DFT-r2SCAN run on 4H-SiC (P63mc), Be on Si's site next to interstitial O, 4H polytype, charge -2, Cs symmetry, local vibrational mode: the highest of 5, mainly a stretch of C-O finished: ν_harm(¹⁸O) − ν_harm(¹⁶O) for isotopic substitution of the defect O = -30.4 cm-1, change in harmonic vibrational frequency when carbon-13 replaces one carbon-12 atom 1.42 Å from the defect's oxygen = -19.6 cm-1